Simulation summary

When Nb8Si (No. 12) is calculated with r2SCAN, the mass per unit volume is 8.11 g/cm^3, the decomposition energy (negative if stable) is 4 meV/atom, the cohesive energy of the solid is 6.45 eV/atom and the Fermi-level density of states is 0.94 per eV per atom. When P3O7 (No. 62) is calculated with r2SCAN, the mass per unit volume is 2.72 g/cm^3, the decomposition energy (negative if stable) is 25 meV/atom and the cohesive energy of the solid is 5.05 eV/atom.